Calculated properties

Task: estimate the scalar-relativistic LDA result for an isolated system of one neutral chromium atom and one neutral indium atom (lowest-energy state found, classical scattering from the repulsive branch, as a function of c.m. collision energy) (remark: not checked against measurements).
Answer: diffusion cross-section Q⁽¹⁾ at E = 100 eV 4.41 Å², diffusion cross-section Q⁽¹⁾ at E = 300 eV 2.66 Å², diffusion cross-section Q⁽¹⁾ at E = 1000 eV 1.41 Å² and diffusion cross-section Q⁽¹⁾ at E = 3000 eV 0.748 Å²

Task: estimate the scalar-relativistic ωB97M-V result for an isolated system of one neutral nickel atom and one neutral strontium atom (lowest-energy state found, classical scattering from the repulsive branch, as a function of c.m. collision energy) (remark: not checked against measurements).
Answer: diffusion cross-section Q⁽¹⁾ at E = 100 eV 3.69 Å², diffusion cross-section Q⁽¹⁾ at E = 300 eV 2.36 Å², diffusion cross-section Q⁽¹⁾ at E = 1000 eV 1.35 Å² and diffusion cross-section Q⁽¹⁾ at E = 3000 eV 0.703 Å²

Q: What does scalar-relativistic CCSD(T) give for an isolated system of one neutral boron atom and one neutral cesium atom (lowest-energy state found, classical scattering from the repulsive branch, as a function of c.m. collision energy) (remark: not checked against measurements; the basis may hold a barely bound electron too tightly)?
A: The diffusion cross-section Q⁽¹⁾ at E = 1000 eV is 0.742 Å² and the diffusion cross-section Q⁽¹⁾ at E = 3000 eV is 0.309 Å².

Task: estimate the scalar-relativistic CCSD(T) result for an isolated system of one neutral copper atom and one neutral germanium atom (lowest-energy state found, classical scattering from the repulsive branch, as a function of c.m. collision energy) (remark: not checked against measurements).
Answer: diffusion cross-section Q⁽¹⁾ at E = 100 eV 3.56 Å², diffusion cross-section Q⁽¹⁾ at E = 300 eV 2.30 Å² and diffusion cross-section Q⁽¹⁾ at E = 1000 eV 1.25 Å²

Task: estimate the scalar-relativistic LDA result for an isolated pair of neutral P and W atoms (lowest electronic state found, classical scattering by the repulsive part of the potential, by centre-of-mass energy) (remark: not checked against measurements).
Answer: diffusion cross-section Q⁽¹⁾ at E = 100 eV 3.92 Å², diffusion cross-section Q⁽¹⁾ at E = 300 eV 2.44 Å², diffusion cross-section Q⁽¹⁾ at E = 1000 eV 1.28 Å² and diffusion cross-section Q⁽¹⁾ at E = 3000 eV 0.659 Å²

Q: What does scalar-relativistic ωB97M-V give for an isolated pair of neutral Pd and I atoms (lowest electronic state found, classical scattering by the repulsive part of the potential, by centre-of-mass energy) (remark: not checked against measurements)?
A: The diffusion cross-section Q⁽¹⁾ at E = 100 eV is 5.36 Å², the diffusion cross-section Q⁽¹⁾ at E = 300 eV is 3.54 Å², the diffusion cross-section Q⁽¹⁾ at E = 1000 eV is 2.00 Å² and the diffusion cross-section Q⁽¹⁾ at E = 3000 eV is 1.09 Å².

Task: estimate the scalar-relativistic PBE0 result for an isolated system of one neutral chlorine atom and one neutral ruthenium atom (lowest-energy state found, classical scattering from the repulsive branch, as a function of c.m. collision energy) (remark: not checked against measurements).
Answer: diffusion cross-section Q⁽¹⁾ at E = 100 eV 3.72 Å², diffusion cross-section Q⁽¹⁾ at E = 300 eV 2.35 Å², diffusion cross-section Q⁽¹⁾ at E = 1000 eV 1.24 Å² and diffusion cross-section Q⁽¹⁾ at E = 3000 eV 0.601 Å²

Q: What does scalar-relativistic LDA give for an isolated system of one neutral calcium atom and one neutral rhodium atom (lowest-energy state found, classical scattering from the repulsive branch, as a function of c.m. collision energy) (remark: not checked against measurements)?
A: The diffusion cross-section Q⁽¹⁾ at E = 100 eV is 3.69 Å², the diffusion cross-section Q⁽¹⁾ at E = 300 eV is 2.37 Å², the diffusion cross-section Q⁽¹⁾ at E = 1000 eV is 1.32 Å² and the diffusion cross-section Q⁽¹⁾ at E = 3000 eV is 0.662 Å².

Task: estimate the scalar-relativistic PBE0 result for an isolated system of one neutral niobium atom and one neutral iodine atom (lowest-energy state found, classical scattering from the repulsive branch, as a function of c.m. collision energy) (remark: not checked against measurements).
Answer: diffusion cross-section Q⁽¹⁾ at E = 100 eV 5.72 Å², diffusion cross-section Q⁽¹⁾ at E = 300 eV 3.55 Å², diffusion cross-section Q⁽¹⁾ at E = 1000 eV 1.92 Å² and diffusion cross-section Q⁽¹⁾ at E = 3000 eV 1.03 Å²

Task: estimate the scalar-relativistic Hartree-Fock result for an isolated system of one neutral palladium atom and one neutral tellurium atom (lowest-energy state found, classical scattering from the repulsive branch, as a function of c.m. collision energy) (remark: not checked against measurements).
Answer: diffusion cross-section Q⁽¹⁾ at E = 100 eV 5.40 Å², diffusion cross-section Q⁽¹⁾ at E = 300 eV 3.55 Å², diffusion cross-section Q⁽¹⁾ at E = 1000 eV 1.99 Å² and diffusion cross-section Q⁽¹⁾ at E = 3000 eV 1.09 Å²

Q: What does scalar-relativistic LDA give for an isolated system of one neutral phosphorus atom and one neutral cesium atom (lowest-energy state found, classical scattering from the repulsive branch, as a function of c.m. collision energy) (remark: not checked against measurements)?
A: The diffusion cross-section Q⁽¹⁾ at E = 100 eV is 4.67 Å², the diffusion cross-section Q⁽¹⁾ at E = 300 eV is 2.72 Å², the diffusion cross-section Q⁽¹⁾ at E = 1000 eV is 1.33 Å² and the diffusion cross-section Q⁽¹⁾ at E = 3000 eV is 0.631 Å².

Task: estimate the scalar-relativistic MP2 result for an isolated pair of neutral C and Lu atoms (lowest electronic state found, classical scattering by the repulsive part of the potential, by centre-of-mass energy) (remark: not checked against measurements; less sure, as one determinant describes the pair poorly).
Answer: diffusion cross-section Q⁽¹⁾ at E = 100 eV 2.52 Å², diffusion cross-section Q⁽¹⁾ at E = 300 eV 1.54 Å², diffusion cross-section Q⁽¹⁾ at E = 1000 eV 0.765 Å² and diffusion cross-section Q⁽¹⁾ at E = 3000 eV 0.359 Å²

Q: What does scalar-relativistic PBE0 give for an isolated system of one neutral hydrogen atom and one neutral xenon atom (lowest-energy state found, classical scattering from the repulsive branch, as a function of c.m. collision energy) (remark: not checked against measurements)?
A: The diffusion cross-section Q⁽¹⁾ at E = 100 eV is 1.33 Å², the diffusion cross-section Q⁽¹⁾ at E = 300 eV is 0.597 Å², the diffusion cross-section Q⁽¹⁾ at E = 1000 eV is 0.216 Å² and the diffusion cross-section Q⁽¹⁾ at E = 3000 eV is 0.0698 Å².

Task: estimate the scalar-relativistic PBE0 result for an isolated system of one neutral fluorine atom and one neutral cadmium atom (lowest-energy state found, classical scattering from the repulsive branch, as a function of c.m. collision energy) (remark: not checked against measurements).
Answer: diffusion cross-section Q⁽¹⁾ at E = 100 eV 3.11 Å², diffusion cross-section Q⁽¹⁾ at E = 300 eV 1.83 Å², diffusion cross-section Q⁽¹⁾ at E = 1000 eV 0.916 Å² and diffusion cross-section Q⁽¹⁾ at E = 3000 eV 0.425 Å²

Q: What does scalar-relativistic ωB97M-V give for an isolated system of one neutral aluminum atom and one neutral tantalum atom (lowest-energy state found, classical scattering from the repulsive branch, as a function of c.m. collision energy) (remark: not checked against measurements)?
A: The diffusion cross-section Q⁽¹⁾ at E = 100 eV is 3.91 Å², the diffusion cross-section Q⁽¹⁾ at E = 300 eV is 2.34 Å², the diffusion cross-section Q⁽¹⁾ at E = 1000 eV is 1.19 Å² and the diffusion cross-section Q⁽¹⁾ at E = 3000 eV is 0.603 Å².

Task: estimate the scalar-relativistic LDA result for an isolated system of one neutral osmium atom and one neutral lead atom (lowest-energy state found, classical scattering from the repulsive branch, as a function of c.m. collision energy) (remark: not checked against measurements).
Answer: diffusion cross-section Q⁽¹⁾ at E = 100 eV 5.90 Å², diffusion cross-section Q⁽¹⁾ at E = 300 eV 3.94 Å², diffusion cross-section Q⁽¹⁾ at E = 1000 eV 2.33 Å² and diffusion cross-section Q⁽¹⁾ at E = 3000 eV 1.36 Å²

Task: estimate the scalar-relativistic MP2 result for an isolated system of one neutral molybdenum atom and one neutral ruthenium atom (lowest-energy state found, classical scattering from the repulsive branch, as a function of c.m. collision energy) (remark: not checked against measurements; less sure, as one determinant describes the pair poorly; far from CCSD(T), as second order isn't enough).
Answer: diffusion cross-section Q⁽¹⁾ at E = 100 eV 4.35 Å², diffusion cross-section Q⁽¹⁾ at E = 300 eV 2.97 Å², diffusion cross-section Q⁽¹⁾ at E = 1000 eV 1.76 Å² and diffusion cross-section Q⁽¹⁾ at E = 3000 eV 0.943 Å²

Task: estimate the scalar-relativistic CCSD(T) result for an isolated system of one neutral copper atom and one neutral antimony atom (lowest-energy state found, classical scattering from the repulsive branch, as a function of c.m. collision energy) (remark: not checked against measurements).
Answer: diffusion cross-section Q⁽¹⁾ at E = 100 eV 4.36 Å² and diffusion cross-section Q⁽¹⁾ at E = 300 eV 2.82 Å²

Task: estimate the scalar-relativistic LDA result for an isolated system of one neutral chromium atom and one neutral molybdenum atom (lowest-energy state found, classical scattering from the repulsive branch, as a function of c.m. collision energy) (remark: not checked against measurements).
Answer: diffusion cross-section Q⁽¹⁾ at E = 100 eV 3.44 Å², diffusion cross-section Q⁽¹⁾ at E = 300 eV 2.30 Å², diffusion cross-section Q⁽¹⁾ at E = 1000 eV 1.33 Å² and diffusion cross-section Q⁽¹⁾ at E = 3000 eV 0.690 Å²

Task: estimate the scalar-relativistic CCSD(T) result for an isolated system of one neutral iron atom and one neutral ruthenium atom (lowest-energy state found, classical scattering from the repulsive branch, as a function of c.m. collision energy) (remark: not checked against measurements; less sure, as one determinant describes the pair poorly).
Answer: diffusion cross-section Q⁽¹⁾ at E = 100 eV 3.61 Å², diffusion cross-section Q⁽¹⁾ at E = 300 eV 2.36 Å², diffusion cross-section Q⁽¹⁾ at E = 1000 eV 1.36 Å² and diffusion cross-section Q⁽¹⁾ at E = 3000 eV 0.730 Å²

Q: What does scalar-relativistic r2SCAN give for an isolated pair of neutral Si and W atoms (lowest electronic state found, classical scattering by the repulsive part of the potential, by centre-of-mass energy) (remark: not checked against measurements)?
A: The diffusion cross-section Q⁽¹⁾ at E = 100 eV is 3.93 Å², the diffusion cross-section Q⁽¹⁾ at E = 300 eV is 2.42 Å², the diffusion cross-section Q⁽¹⁾ at E = 1000 eV is 1.25 Å² and the diffusion cross-section Q⁽¹⁾ at E = 3000 eV is 0.636 Å².

Task: estimate the scalar-relativistic Hartree-Fock result for an isolated system of one neutral beryllium atom and one neutral fluorine atom (lowest-energy state found, classical scattering from the repulsive branch, as a function of c.m. collision energy) (remark: not checked against measurements).
Answer: diffusion cross-section Q⁽¹⁾ at E = 100 eV 1.17 Å², diffusion cross-section Q⁽¹⁾ at E = 300 eV 0.531 Å², diffusion cross-section Q⁽¹⁾ at E = 1000 eV 0.177 Å² and diffusion cross-section Q⁽¹⁾ at E = 3000 eV 0.0560 Å²

Task: estimate the scalar-relativistic CCSD(T) result for an isolated system of one neutral tin atom and one neutral mercury atom (lowest-energy state found, classical scattering from the repulsive branch, as a function of c.m. collision energy) (remark: not checked against measurements).
Answer: diffusion cross-section Q⁽¹⁾ at E = 100 eV 5.87 Å² and diffusion cross-section Q⁽¹⁾ at E = 300 eV 3.89 Å²

Task: estimate the scalar-relativistic MP2 result for an isolated system of one neutral fluorine atom and one neutral xenon atom (lowest-energy state found, classical scattering from the repulsive branch, as a function of c.m. collision energy) (remark: not checked against measurements).
Answer: diffusion cross-section Q⁽¹⁾ at E = 100 eV 3.31 Å², diffusion cross-section Q⁽¹⁾ at E = 300 eV 2.04 Å², diffusion cross-section Q⁽¹⁾ at E = 1000 eV 0.993 Å² and diffusion cross-section Q⁽¹⁾ at E = 3000 eV 0.461 Å²